Calculated properties

Compound  Method  Remark  Activation barrier relative to the adsorbed reactant [eV]
H loss from BHOCH(CH2N(CH3)2)(CH3)* to give BOCH(CH2N(CH3)2)(CH3)* + H* on the Ni(111) facet  optB88-vdW//rev-vdW-DF2  the same calculation in rev-vdW-DF2 missed its lab check  0.13
the reaction CH3CH2CH2* → CH3CHCH2* + H* on Si-terminated TaSi2(10-12)  r2SCAN+rVV10//rev-vdW-DF2  the same calculation in rev-vdW-DF2 missed its lab check  1.13
CH2NCH2* -> CH2NCH* + H* on δ-Ni2Si(100) with Ni termination, in the b < a < c setting  rev-vdW-DF2  this method missed its lab check  0.84
the reaction CH2* → CH* + H* on Si-terminated Mo3Si(110)  r2SCAN+rVV10//rev-vdW-DF2  the same calculation in rev-vdW-DF2 missed its lab check  0.58